Computed values

At the r²SCAN+rVV10 level, substitutional vanadium on the W site (next to 5 S and 1 Te) in a sheet of W2S3Te (sublattice concentration 1/12) shows a calculated width of the largest electronic gap close to EF of 1.007 eV and a calculated E_LUMO − E_HOMO of 0.147 eV.
According to PBEsol+DMFT, Pd_Sn in LiNbO3-type ZnSnO3 (space group #161) (sublattice concentration 1/8) has a max. long-lived d moment (PM state) of 0.036 μB and a maximum equal-time d-shell moment of 1.103 μB.
According to HSE12s, Ca4Pd2N (space group #139) has a DOS near EF (about ±0.4 eV) of 0.381 states/eV per atom.
At the HSE06 level, Ir_Pd in PdF4 (space group #109) (sublattice concentration 1/8) shows a calculated width of the largest electronic gap close to EF of 1.527 eV, a calculated E_LUMO − E_HOMO of 1.527 eV, a total spin moment ms of the cell of 1 μB and a highest spin moment of any atom of 0.591 μB.